TiF4* dissociation into TiF3* and F* on Al-terminated Al3Ti(110) with 17.9 preadsorbed Ti atoms per nm², 1.4 nm² cell | rev-vdW-DF2 (remark: this method missed its lab check on clean surfaces' barriers; the surface itself rearranges; the program warned about an electronic state) | energy of the transition state relative to the gas-phase reactant -5.13 eV | energy of the transition state less that on the clean surface, both relative to the gas -3.82 eV